Relaxed structures from a DFT study of WF6 adsorbed on TiN(111), with a full layer of F in the places of the next N

They can include metastable forms and reference structures, such as a clean host or a free molecule. Learned potentials proposed many of the starting structures, and made any amorphous part.

A slab (F18N36O12Ti48W), relaxed in r2SCAN+rVV10 with the first 48 atoms held:
115
Lattice="10.3475 0 0 -5.1737 8.9612 0 0 0 30" pbc="T T F"
O 1.725 0 5
O 6.898 0 5
O -0.862 1.494 5
O 4.311 1.494 5
O 1.725 2.987 5
O 6.898 2.987 5
O -0.862 4.481 5
O 4.311 4.481 5
O -3.449 5.974 5
O 1.725 5.974 5
O -0.862 7.468 5
O 4.311 7.468 5
Ti 3.449 0 5.95
Ti 8.623 0 5.95
Ti 0.862 1.494 5.95
Ti 6.036 1.494 5.95
Ti -1.725 2.987 5.95
Ti 3.449 2.987 5.95
Ti 0.862 4.481 5.95
Ti 6.036 4.481 5.95
Ti -1.725 5.974 5.95
Ti 3.449 5.974 5.95
Ti -4.311 7.468 5.95
Ti 0.862 7.468 5.95
N 0 0 7.17
N 5.174 0 7.17
N 2.587 1.494 7.17
N 7.761 1.494 7.17
N 0 2.987 7.17
N 5.174 2.987 7.17
N -2.587 4.481 7.17
N 2.587 4.481 7.17
N 0 5.974 7.17
N 5.174 5.974 7.17
N -2.587 7.468 7.17
N 2.587 7.468 7.17
Ti 1.725 0 8.389
Ti 6.898 0 8.389
Ti -0.862 1.494 8.389
Ti 4.311 1.494 8.389
Ti 1.725 2.987 8.389
Ti 6.898 2.987 8.389
Ti -0.862 4.481 8.389
Ti 4.311 4.481 8.389
Ti -3.449 5.974 8.389
Ti 1.725 5.974 8.389
Ti -0.862 7.468 8.389
Ti 4.311 7.468 8.389
N 3.455 0.001 9.625
N 8.626 0.004 9.635
N 0.86 1.499 9.625
N 6.036 1.494 9.617
N -1.719 2.988 9.624
N 3.452 2.992 9.635
N 0.863 4.481 9.617
N 6.034 4.487 9.625
N -1.722 5.979 9.635
N 3.456 5.975 9.626
N -4.311 7.468 9.618
N 0.861 7.473 9.624
Ti 5.182 0.015 10.872
Ti 2.579 1.48 10.867
Ti 7.746 1.508 10.872
Ti 0.008 3.002 10.872
Ti 5.193 2.982 10.872
Ti 2.573 4.495 10.872
Ti 7.753 4.468 10.868
Ti 0.02 5.969 10.872
Ti 5.182 5.989 10.875
Ti -2.601 7.481 10.873
Ti 2.579 7.455 10.868
Ti -5.155 8.956 10.873
N 6.897 2.985 12.034
N 1.723 5.972 12.034
N -3.45 8.96 12.034
N 6.888 0.005 12.092
N -0.856 1.503 12.111
N 4.322 1.487 12.093
N 1.714 2.993 12.093
N -0.853 4.474 12.092
N 4.317 4.49 12.115
N 6.887 5.98 12.097
N -0.857 7.478 12.111
N 4.322 7.461 12.097
Ti 3.388 0.025 13.181
Ti 0.914 1.453 13.181
Ti 6.065 1.541 13.178
Ti 3.437 2.965 13.171
Ti 8.562 3.01 13.18
Ti 6.09 4.436 13.187
Ti 0.889 4.529 13.178
Ti -1.735 5.953 13.171
Ti 3.384 5.999 13.187
Ti 0.913 7.427 13.181
Ti -4.282 7.52 13.184
Ti 3.436 8.942 13.171
F 5.176 0.005 14.348
F 0.003 2.992 14.348
F 5.176 5.978 14.326
F 10.322 0.021 14.421
F 7.779 1.483 14.426
F 5.15 2.989 14.421
F 2.6 4.461 14.421
F -0.018 5.985 14.427
F -2.556 7.456 14.421
F 2.599 1.514 14.473
F -2.561 4.502 14.466
F 2.593 7.501 14.466
F 5.941 4.695 16.683
F 3.672 5.989 16.683
F 5.929 7.311 16.663
W 5.186 6.007 17.758
F 4.44 4.699 18.822
F 6.706 6.024 18.8
F 4.425 7.323 18.801

A slab (F18N36O12Ti48W), relaxed in r2SCAN+rVV10 with the first 48 atoms held:
115
Lattice="10.3475 0 0 -5.1737 8.9612 0 0 0 30" pbc="T T F"
O 1.725 0 5
O 6.898 0 5
O -0.862 1.494 5
O 4.311 1.494 5
O 1.725 2.987 5
O 6.898 2.987 5
O -0.862 4.481 5
O 4.311 4.481 5
O -3.449 5.974 5
O 1.725 5.974 5
O -0.862 7.468 5
O 4.311 7.468 5
Ti 3.449 0 5.95
Ti 8.623 0 5.95
Ti 0.862 1.494 5.95
Ti 6.036 1.494 5.95
Ti -1.725 2.987 5.95
Ti 3.449 2.987 5.95
Ti 0.862 4.481 5.95
Ti 6.036 4.481 5.95
Ti -1.725 5.974 5.95
Ti 3.449 5.974 5.95
Ti -4.311 7.468 5.95
Ti 0.862 7.468 5.95
N 0 0 7.17
N 5.174 0 7.17
N 2.587 1.494 7.17
N 7.761 1.494 7.17
N 0 2.987 7.17
N 5.174 2.987 7.17
N -2.587 4.481 7.17
N 2.587 4.481 7.17
N 0 5.974 7.17
N 5.174 5.974 7.17
N -2.587 7.468 7.17
N 2.587 7.468 7.17
Ti 1.725 0 8.389
Ti 6.898 0 8.389
Ti -0.862 1.494 8.389
Ti 4.311 1.494 8.389
Ti 1.725 2.987 8.389
Ti 6.898 2.987 8.389
Ti -0.862 4.481 8.389
Ti 4.311 4.481 8.389
Ti -3.449 5.974 8.389
Ti 1.725 5.974 8.389
Ti -0.862 7.468 8.389
Ti 4.311 7.468 8.389
N 3.455 0.001 9.624
N 8.625 0.004 9.634
N 0.86 1.499 9.624
N 6.036 1.495 9.617
N -1.719 2.989 9.624
N 3.452 2.992 9.635
N 0.863 4.481 9.617
N 6.034 4.486 9.625
N -1.722 5.978 9.634
N 3.455 5.975 9.626
N -4.311 7.468 9.617
N 0.86 7.473 9.624
Ti 5.182 0.015 10.873
Ti 2.579 1.48 10.866
Ti 7.747 1.508 10.87
Ti 0.009 3.002 10.873
Ti 5.192 2.982 10.874
Ti 2.573 4.494 10.874
Ti 7.753 4.468 10.869
Ti 0.019 5.969 10.87
Ti 5.182 5.988 10.873
Ti -2.601 7.481 10.872
Ti 2.579 7.455 10.869
Ti -5.156 8.956 10.872
N 6.896 2.986 12.037
N 1.724 5.971 12.037
N -3.45 8.96 12.035
N 6.889 0.004 12.09
N -0.856 1.503 12.111
N 4.322 1.488 12.093
N 1.714 2.993 12.092
N -0.854 4.475 12.091
N 4.316 4.489 12.117
N 6.888 5.98 12.093
N -0.857 7.477 12.111
N 4.322 7.462 12.093
Ti 3.39 0.025 13.18
Ti 0.914 1.456 13.18
Ti 6.067 1.536 13.176
Ti 3.433 2.961 13.175
Ti 8.563 3.01 13.18
Ti 6.09 4.443 13.186
Ti 0.884 4.528 13.176
Ti -1.736 5.954 13.172
Ti 3.389 6.002 13.186
Ti 0.912 7.428 13.18
Ti -4.284 7.514 13.177
Ti 3.436 8.942 13.172
F 5.176 0.004 14.349
F 0.002 2.991 14.349
F 5.181 5.987 14.339
F 10.33 0.011 14.424
F 7.78 1.484 14.428
F 5.159 2.986 14.411
F 2.594 4.468 14.412
F -0.018 5.986 14.426
F -2.568 7.458 14.425
F 2.594 1.505 14.47
F -2.562 4.5 14.466
F 2.591 7.499 14.466
F 5.838 4.518 16.669
F 3.58 5.83 16.677
F 3.572 3.22 16.758
W 4.353 4.555 17.785
F 5.139 5.897 18.775
F 5.131 3.273 18.857
F 2.862 4.595 18.867

A slab (F18N36O12Ti48W), relaxed in r2SCAN+rVV10 with the first 48 atoms held:
115
Lattice="10.3475 0 0 -5.1737 8.9612 0 0 0 30" pbc="T T F"
O 1.725 0 5
O 6.898 0 5
O -0.862 1.494 5
O 4.311 1.494 5
O 1.725 2.987 5
O 6.898 2.987 5
O -0.862 4.481 5
O 4.311 4.481 5
O -3.449 5.974 5
O 1.725 5.974 5
O -0.862 7.468 5
O 4.311 7.468 5
Ti 3.449 0 5.95
Ti 8.623 0 5.95
Ti 0.862 1.494 5.95
Ti 6.036 1.494 5.95
Ti -1.725 2.987 5.95
Ti 3.449 2.987 5.95
Ti 0.862 4.481 5.95
Ti 6.036 4.481 5.95
Ti -1.725 5.974 5.95
Ti 3.449 5.974 5.95
Ti -4.311 7.468 5.95
Ti 0.862 7.468 5.95
N 0 0 7.17
N 5.174 0 7.17
N 2.587 1.494 7.17
N 7.761 1.494 7.17
N 0 2.987 7.17
N 5.174 2.987 7.17
N -2.587 4.481 7.17
N 2.587 4.481 7.17
N 0 5.974 7.17
N 5.174 5.974 7.17
N -2.587 7.468 7.17
N 2.587 7.468 7.17
Ti 1.725 0 8.389
Ti 6.898 0 8.389
Ti -0.862 1.494 8.389
Ti 4.311 1.494 8.389
Ti 1.725 2.987 8.389
Ti 6.898 2.987 8.389
Ti -0.862 4.481 8.389
Ti 4.311 4.481 8.389
Ti -3.449 5.974 8.389
Ti 1.725 5.974 8.389
Ti -0.862 7.468 8.389
Ti 4.311 7.468 8.389
N 3.455 0.001 9.624
N 8.626 0.004 9.635
N 0.86 1.499 9.625
N 6.036 1.494 9.617
N -1.719 2.988 9.624
N 3.452 2.992 9.634
N 0.863 4.481 9.617
N 6.034 4.487 9.625
N -1.722 5.979 9.634
N 3.455 5.976 9.625
N -4.311 7.468 9.618
N 0.861 7.473 9.624
Ti 5.183 0.015 10.872
Ti 2.579 1.48 10.866
Ti 7.746 1.507 10.87
Ti 0.008 3.002 10.873
Ti 5.192 2.982 10.872
Ti 2.573 4.494 10.873
Ti 7.753 4.468 10.868
Ti 0.019 5.969 10.871
Ti 5.182 5.99 10.873
Ti -2.601 7.481 10.873
Ti 2.58 7.455 10.87
Ti -5.156 8.955 10.874
N 6.898 2.984 12.035
N 1.724 5.973 12.037
N -3.451 8.959 12.037
N 6.888 0.005 12.092
N -0.856 1.503 12.112
N 4.322 1.488 12.092
N 1.715 2.995 12.091
N -0.852 4.474 12.091
N 4.317 4.489 12.112
N 6.888 5.98 12.093
N -0.859 7.477 12.11
N 4.321 7.462 12.098
Ti 3.389 0.027 13.181
Ti 0.916 1.458 13.179
Ti 6.064 1.539 13.178
Ti 3.437 2.964 13.172
Ti 8.564 3.011 13.18
Ti 6.088 4.441 13.179
Ti 0.887 4.529 13.178
Ti -1.736 5.952 13.172
Ti 3.39 5.995 13.185
Ti 0.907 7.428 13.177
Ti -4.282 7.513 13.184
Ti 3.435 8.944 13.175
F 5.176 0.005 14.349
F 0.003 2.993 14.349
F 5.18 5.969 14.337
F 10.331 0.023 14.412
F 7.776 1.49 14.424
F 5.157 2.997 14.424
F 2.6 4.462 14.42
F -0.018 5.985 14.427
F -2.556 7.458 14.419
F 2.599 1.513 14.474
F -2.575 4.5 14.471
F 2.584 7.49 14.457
F 5.869 7.428 16.649
F 3.61 6.117 16.682
F 3.609 8.728 16.78
W 4.4 7.384 17.786
F 5.197 6.034 18.756
F 2.924 7.34 18.889
F 5.195 8.655 18.858

A slab (F18N36O12Ti48W), relaxed in r2SCAN+rVV10 with the first 48 atoms held:
115
Lattice="10.3475 0 0 -5.1737 8.9612 0 0 0 30" pbc="T T F"
O 1.725 0 5
O 6.898 0 5
O -0.862 1.494 5
O 4.311 1.494 5
O 1.725 2.987 5
O 6.898 2.987 5
O -0.862 4.481 5
O 4.311 4.481 5
O -3.449 5.974 5
O 1.725 5.974 5
O -0.862 7.468 5
O 4.311 7.468 5
Ti 3.449 0 5.95
Ti 8.623 0 5.95
Ti 0.862 1.494 5.95
Ti 6.036 1.494 5.95
Ti -1.725 2.987 5.95
Ti 3.449 2.987 5.95
Ti 0.862 4.481 5.95
Ti 6.036 4.481 5.95
Ti -1.725 5.974 5.95
Ti 3.449 5.974 5.95
Ti -4.311 7.468 5.95
Ti 0.862 7.468 5.95
N 0 0 7.17
N 5.174 0 7.17
N 2.587 1.494 7.17
N 7.761 1.494 7.17
N 0 2.987 7.17
N 5.174 2.987 7.17
N -2.587 4.481 7.17
N 2.587 4.481 7.17
N 0 5.974 7.17
N 5.174 5.974 7.17
N -2.587 7.468 7.17
N 2.587 7.468 7.17
Ti 1.725 0 8.389
Ti 6.898 0 8.389
Ti -0.862 1.494 8.389
Ti 4.311 1.494 8.389
Ti 1.725 2.987 8.389
Ti 6.898 2.987 8.389
Ti -0.862 4.481 8.389
Ti 4.311 4.481 8.389
Ti -3.449 5.974 8.389
Ti 1.725 5.974 8.389
Ti -0.862 7.468 8.389
Ti 4.311 7.468 8.389
N 3.454 0 9.623
N 8.624 0.005 9.633
N 0.861 1.5 9.627
N 6.036 1.494 9.617
N -1.72 2.988 9.622
N 3.45 2.992 9.633
N 0.863 4.481 9.617
N 6.034 4.487 9.627
N -1.724 5.98 9.634
N 3.454 5.975 9.623
N -4.31 7.469 9.618
N 0.86 7.474 9.627
Ti 5.176 0.018 10.872
Ti 2.584 1.479 10.868
Ti 7.747 1.509 10.87
Ti 0.002 3.006 10.874
Ti 5.189 2.98 10.873
Ti 2.574 4.496 10.87
Ti 7.758 4.466 10.867
Ti 0.016 5.967 10.871
Ti 5.176 5.993 10.872
Ti -2.599 7.482 10.876
Ti 2.585 7.454 10.87
Ti -5.157 8.954 10.872
N 6.899 2.984 12.04
N 1.725 5.971 12.04
N -3.447 8.956 12.044
N 6.89 0.009 12.098
N -0.861 1.504 12.11
N 4.321 1.488 12.081
N 1.717 2.995 12.098
N -0.853 4.472 12.08
N 4.313 4.492 12.11
N 6.891 5.984 12.102
N -0.862 7.478 12.114
N 4.318 7.461 12.081
Ti 3.399 0.04 13.184
Ti 0.906 1.454 13.179
Ti 6.046 1.543 13.177
Ti 3.448 2.958 13.173
Ti 8.57 3.02 13.179
Ti 6.08 4.442 13.178
Ti 0.871 4.531 13.177
Ti -1.72 5.938 13.176
Ti 3.397 6.006 13.18
Ti 0.904 7.428 13.178
Ti -4.312 7.519 13.183
Ti 3.45 8.933 13.173
F 5.183 0.005 14.352
F 10.324 0.03 14.435
F 7.773 1.486 14.408
F 0.001 2.993 14.354
F 5.157 3.004 14.436
F 2.599 4.473 14.408
F -0.009 5.992 14.435
F 5.171 5.971 14.351
F -2.571 7.456 14.38
F 2.583 1.528 14.467
F -2.589 4.495 14.466
F 2.59 7.49 14.468
F -4.107 7.476 16.671
F -1.837 8.783 16.699
F -1.841 6.171 16.758
W -2.623 7.501 17.79
F -3.409 6.214 18.85
F -3.408 8.838 18.786
F -1.138 7.526 18.881

A slab (F18N36O12Ti48W), relaxed in rev-vdW-DF2 with the first 48 atoms held:
115
Lattice="10.362 0 0 -5.181 8.9737 0 0 0 30.042" pbc="T T F"
O 1.727 0 5.007
O 6.908 0 5.007
O -0.863 1.496 5.007
O 4.317 1.496 5.007
O 1.727 2.991 5.007
O 6.908 2.991 5.007
O -0.863 4.487 5.007
O 4.317 4.487 5.007
O -3.454 5.982 5.007
O 1.727 5.982 5.007
O -0.863 7.479 5.007
O 4.317 7.479 5.007
Ti 3.454 0 5.958
Ti 8.635 0 5.958
Ti 0.863 1.496 5.958
Ti 6.045 1.496 5.958
Ti -1.727 2.991 5.958
Ti 3.454 2.991 5.958
Ti 0.863 4.487 5.958
Ti 6.045 4.487 5.958
Ti -1.727 5.982 5.958
Ti 3.454 5.982 5.958
Ti -4.317 7.479 5.958
Ti 0.863 7.479 5.958
N 0 0 7.18
N 5.181 0 7.18
N 2.591 1.496 7.18
N 7.772 1.496 7.18
N 0 2.991 7.18
N 5.181 2.991 7.18
N -2.591 4.487 7.18
N 2.591 4.487 7.18
N 0 5.982 7.18
N 5.181 5.982 7.18
N -2.591 7.479 7.18
N 2.591 7.479 7.18
Ti 1.727 0 8.401
Ti 6.908 0 8.401
Ti -0.863 1.496 8.401
Ti 4.317 1.496 8.401
Ti 1.727 2.991 8.401
Ti 6.908 2.991 8.401
Ti -0.863 4.487 8.401
Ti 4.317 4.487 8.401
Ti -3.454 5.982 8.401
Ti 1.727 5.982 8.401
Ti -0.863 7.479 8.401
Ti 4.317 7.479 8.401
N 3.459 0.001 9.639
N 8.637 0.004 9.647
N 0.862 1.501 9.639
N 6.045 1.496 9.632
N -1.722 2.993 9.639
N 3.456 2.995 9.647
N 0.864 4.488 9.632
N 6.042 4.492 9.639
N -1.725 5.986 9.647
N 3.459 5.984 9.639
N -4.317 7.479 9.633
N 0.862 7.483 9.639
Ti 5.188 0.012 10.886
Ti 2.584 1.485 10.88
Ti 7.76 1.507 10.885
Ti 0.007 3.003 10.886
Ti 5.197 2.987 10.885
Ti 2.579 4.498 10.885
Ti 7.765 4.476 10.881
Ti 0.016 5.978 10.885
Ti 5.188 5.995 10.888
Ti -2.602 7.489 10.885
Ti 2.584 7.468 10.881
Ti -5.165 8.969 10.885
N 1.727 0 12.059
N 6.899 0.004 12.107
N -0.858 1.504 12.124
N 4.326 1.491 12.107
N 1.718 2.996 12.107
N 6.908 2.99 12.059
N -0.855 4.482 12.107
N 4.322 4.495 12.127
N 1.726 5.982 12.059
N 6.899 5.987 12.11
N -0.859 7.487 12.124
N 4.326 7.473 12.11
Ti 3.405 0.02 13.198
Ti 0.905 1.463 13.198
Ti 6.067 1.535 13.196
Ti 3.443 2.973 13.192
Ti 8.586 3.011 13.197
Ti 0.886 4.526 13.196
Ti 6.088 4.452 13.201
Ti -1.737 5.965 13.192
Ti 3.401 6.003 13.201
Ti 0.905 7.446 13.197
Ti -4.293 7.52 13.2
Ti 3.444 8.957 13.192
F 5.183 0.004 14.394
F 0.002 2.996 14.394
F 5.183 5.986 14.376
F 10.344 0.017 14.454
F 2.598 1.51 14.495
F 7.786 1.49 14.459
F 5.164 2.995 14.454
F -2.573 4.502 14.49
F 2.602 4.474 14.454
F -0.013 5.992 14.459
F -2.567 7.471 14.454
F 2.595 7.501 14.49
F 5.945 4.678 16.883
F 3.665 5.987 16.882
F 5.94 7.309 16.86
W 5.188 6.001 17.965
F 4.434 4.688 19.04
F 6.718 6.014 19.016
F 4.427 7.33 19.015

A slab (F18N36O12Ti48W), relaxed in vdW-DF2 with the first 48 atoms held:
115
Lattice="10.6041 0 0 -5.3021 9.1834 0 0 0 30.744" pbc="T T F"
O 1.768 0 5.124
O 7.069 0 5.124
O -0.883 1.531 5.124
O 4.418 1.531 5.124
O 1.768 3.061 5.124
O 7.069 3.061 5.124
O -0.883 4.592 5.124
O 4.418 4.592 5.124
O -3.535 6.122 5.124
O 1.768 6.122 5.124
O -0.883 7.653 5.124
O 4.418 7.653 5.124
Ti 3.534 0 6.098
Ti 8.837 0 6.098
Ti 0.883 1.531 6.098
Ti 6.186 1.531 6.098
Ti -1.768 3.061 6.098
Ti 3.534 3.061 6.098
Ti 0.883 4.592 6.098
Ti 6.186 4.592 6.098
Ti -1.768 6.122 6.098
Ti 3.534 6.122 6.098
Ti -4.418 7.653 6.098
Ti 0.883 7.653 6.098
N 0 0 7.348
N 5.302 0 7.348
N 2.651 1.531 7.348
N 7.953 1.531 7.348
N 0 3.061 7.348
N 5.302 3.061 7.348
N -2.651 4.592 7.348
N 2.651 4.592 7.348
N 0 6.122 7.348
N 5.302 6.122 7.348
N -2.651 7.653 7.348
N 2.651 7.653 7.348
Ti 1.768 0 8.597
Ti 7.069 0 8.597
Ti -0.883 1.531 8.597
Ti 4.418 1.531 8.597
Ti 1.768 3.061 8.597
Ti 7.069 3.061 8.597
Ti -0.883 4.592 8.597
Ti 4.418 4.592 8.597
Ti -3.535 6.122 8.597
Ti 1.768 6.122 8.597
Ti -0.883 7.653 8.597
Ti 4.418 7.653 8.597
N 3.539 0.001 9.861
N 8.839 0.003 9.868
N 0.882 1.535 9.861
N 6.186 1.531 9.855
N -1.763 3.062 9.861
N 3.537 3.065 9.868
N 0.884 4.592 9.855
N 6.184 4.596 9.861
N -1.766 6.126 9.868
N 3.539 6.123 9.861
N -4.418 7.653 9.856
N 0.882 7.657 9.861
Ti 5.308 0.011 11.138
Ti 2.645 1.52 11.134
Ti 7.942 1.542 11.138
Ti 0.006 3.072 11.138
Ti 5.317 3.057 11.136
Ti 2.64 4.603 11.136
Ti 7.947 4.581 11.133
Ti 0.015 6.118 11.138
Ti 5.308 6.133 11.143
Ti 2.645 7.643 11.133
Ti -2.662 7.664 11.137
Ti -5.287 9.179 11.137
N 1.767 -0.001 12.355
N 7.063 0.003 12.39
N -0.88 1.536 12.404
N 4.425 1.527 12.389
N 1.761 3.065 12.389
N 7.069 3.059 12.354
N -0.878 4.588 12.389
N 4.422 4.597 12.407
N 1.766 6.121 12.354
N 7.063 6.126 12.392
N 4.425 7.649 12.392
N -0.881 7.659 12.404
Ti 3.495 0.016 13.502
Ti 0.917 1.505 13.502
Ti 6.203 1.561 13.501
Ti 3.526 3.046 13.496
Ti 8.797 3.079 13.502
Ti 0.901 4.622 13.501
Ti 6.223 4.561 13.507
Ti -1.777 6.107 13.497
Ti 3.489 6.14 13.507
Ti 0.919 7.628 13.502
Ti -4.398 7.688 13.506
Ti 3.526 9.167 13.497
F 5.304 0.003 14.712
F 0.001 3.064 14.712
F 5.303 6.123 14.682
F 10.588 0.017 14.758
F 2.657 1.541 14.795
F 7.964 1.526 14.762
F 5.286 3.06 14.758
F -2.633 4.603 14.791
F 2.658 4.577 14.758
F -0.01 6.13 14.762
F -2.629 7.647 14.758
F 2.652 7.674 14.791
F 6.069 4.772 17.117
F 3.753 6.108 17.12
F 6.069 7.447 17.113
W 5.299 6.111 18.229
F 4.526 4.77 19.306
F 6.853 6.113 19.297
F 4.525 7.457 19.3
